DFT results

HfTe (P-6m2) by PBEsol => volume per atom 22.7 A^3/atom
SnCuRhHf (F-43m, no. 216) by HISS => volume per atom 16.3 A^3/atom